Calculated properties

- BiOF (001) on top of BaB<sub>2</sub>Se<sub>6</sub> (001): r2SCAN+rVV10 work of separation per unit area 0.32 J m-2, shortest nearest-neighbor distance across the interface 2.67 Å, interfacial dipole energy -0.71 eV
- Y<sub>4</sub>C<sub>5</sub> (010) on top of BaMoO<sub>4</sub> (101): r2SCAN+rVV10 (remark: this method failed a lab check: work of separation) work of separation per unit area 0.93 J m-2
- Pm-3n Nb3Pt(110) on C2/m CuAl(11-2): r2SCAN+rVV10 work of separation per unit area 4.39 J m-2, shortest nearest-neighbor distance across the interface 2.49 Å, work function of Nb<sub>3</sub>Pt minus that of CuAl -0.57 eV
- Ir<sub>3</sub>Si (001) on top of BiGaO<sub>3</sub> (001): r2SCAN+rVV10 (remark: this method failed a lab check: work of separation) work of separation per unit area 1.86 J m-2
- hexagonal YSi<sub>2</sub> (10-10) on top of Ti<sub>3</sub>AlN (100): r2SCAN+rVV10 work of separation per unit area 3.56 J m-2, shortest nearest-neighbor distance across the interface 2.61 Å, work function of YSi<sub>2</sub> minus that of Ti<sub>3</sub>AlN 0.86 eV
- Pm-3m MgPd(111) on P63/mmc Zr2InN(0001): r2SCAN+rVV10 work of separation per unit area 3.55 J m-2, shortest nearest-neighbor distance across the interface 2.58 Å, work function of MgPd minus that of Zr<sub>2</sub>InN -0.11 eV
- CuAu (101)/InTaO<sub>4</sub> (−111): r2SCAN+rVV10 (remark: this method failed a lab check: a work of adhesion's change between two substrates) interface separation energy 0.99 J m-2, work of adhesion (capped at twice the metal surface energy) 0.99 J m-2, Young's contact angle 107 °
- Cu<sub>2</sub>CdGeSe<sub>4</sub> (001) on top of SiGe (110): r2SCAN+rVV10 work of separation per unit area 0.68 J m-2, shortest nearest-neighbor distance across the interface 2.35 Å, interfacial dipole energy -0.57 eV
- MgAg (100) on top of AlGaN<sub>2</sub> (010) [wurtzite (10-10)]: r2SCAN+rVV10 (remark: this method failed a lab check: work of separation) work of separation per unit area 1.85 J m-2
- Bi (0001) on top of Cr<sub>5</sub>B<sub>3</sub> (001): r2SCAN+rVV10 work of separation per unit area 2.41 J m-2, shortest nearest-neighbor distance across the interface 2.61 Å, work function of Bi minus that of Cr<sub>5</sub>B<sub>3</sub> -0.30 eV
- Ba<sub>2</sub>HfS<sub>4</sub> (001) on top of cubic CdS (110): r2SCAN+rVV10 work of separation per unit area 0.50 J m-2, shortest nearest-neighbor distance across the interface 2.56 Å, interfacial dipole energy -1.54 eV
- FeSn<sub>2</sub> (110) on top of Mn<sub>3</sub>Ga (112): r2SCAN+rVV10 work of separation per unit area 2.03 J m-2, shortest nearest-neighbor distance across the interface 2.59 Å, work function of FeSn<sub>2</sub> minus that of Mn<sub>3</sub>Ga -0.15 eV